Computed values

amorphous InGaZnO4 with a low mass density of 5.24 g cm⁻³, Zn atom (bonded to 4 O; 3.87 Å from the defect) at interstitial H (charge -1; as a hydroxyl; nearest metals Zn at 2.4 Å, In at 2.6 Å, In at 3.0 Å, Ga at 3.2 Å and Ga at 3.2 Å) by DFT-r2SCAN (remark: not checked against measurements; a learned potential made the glass; metals trap two of the electrons, and in HSE06 such forms are almost never as stable as charge +1; includes a lasting rearrangement of the glass; without the cell's charged background, about 0.2 eV higher per unit of positive charge; with the core hole its sign may differ) -> initial-state ΔBE(Zn 1s) vs. the Zn mean in the defect-free film -0.04 eV, ΔEB(Zn 1s, initial state) with respect to the same site in the defect-free cell 0.12 eV
amorphous In-Ga-Zn-O (In:Ga:Zn = 1:3:2), O atom (bonded to 2 Ga and 1 Zn at 1.79 to 2.08 Å), quenched structure 1, no defects by DFT-r2SCAN (remark: such values missed their lab check; a learned potential made the glass) -> ¹⁷O quadrupolar coupling constant C_Q 4.77 MHz, asymmetry ηQ of the quadrupole coupling tensor 0.59
elementary step cyclo[C(CC)CHCHCHCHCH]* → cyclo[C(CC)CCHCHCHCH]* + H* on the Ru(10-15) surface by RPBE//rev-vdW-DF2 (remark: not checked against measurements) -> reaction energy with each species adsorbed separately 0.12 eV
Ni on Se's site in free-standing monolayer 1T-PtSe2 by r²SCAN+rVV10 + SOC (remark: such values missed their lab check) -> donor level (+1/0) above Ev -0.32 eV, donor level (+1/0) below Ec 1.72 eV, CTL (+1/0) w.r.t. vacuum -6.07 eV, acceptor level (0/−1) above Ev 1.39 eV, acceptor level (0/−1) below Ec 0.01 eV, CTL (0/-1) w.r.t. vacuum -4.36 eV
neutral Be atom interacting with a neutral P atom in vacuum, spin treatment: unrestricted, state: lowest found by scalar-relativistic MP2 (remark: unlike r2SCAN's) -> number of spin-up minus spin-down electrons with the atoms 1.8 Å apart 3
3C-SiC in F-43m, Ir on C's site, in the growth that favours it most, with chemical potentials relative to the elements of -0.87 eV for Ir and 0 eV for C by r²SCAN with HSE06 band edges + a hydrogenic model with r²SCAN's band mass (remark: not converged with the cell's size; not checked against measurements) -> charge-state 0 formation energy (EF at the VB maximum) 5.20 eV
interstitial B at the (101)[010] symmetric tilt grain boundary in θ-CuAl2, 1.08 solute atoms per nm² by r²SCAN + Landauer transport (remark: this method missed its lab check on pure metals' clean boundaries; a lower structure of the clean boundary exists; may not be converged) -> solute-induced increase in specific grain boundary resistance 0.066 fΩ m², resistance–area product (RA) 0.734 fΩ m², mean electron reflection probability 41.8 %, Landauer–Büttiker conductance per unit area 0.5690 ×10¹⁵ S/m²
amorphous In-Zn oxide (In:Zn = 5:1), O atom (neighbours In at 2.14 Å (which has 5 O), In at 2.18 Å (5 O), In at 2.28 Å (6 O), In at 2.33 Å (6 O); 2.43 Å from the defect) at interstitial H (charge -1; as H on metal; nearest metals In at 1.9 Å, In at 1.9 Å, In at 2.1 Å, In at 3.0 Å and In at 3.2 Å) by DFT-r2SCAN (remark: such values missed their lab check; a learned potential made the glass; usually not the lowest form at this charge) -> ¹⁷O quadrupolar coupling constant C_Q 2.43 MHz, asymmetry ηQ of the quadrupole coupling tensor 0.32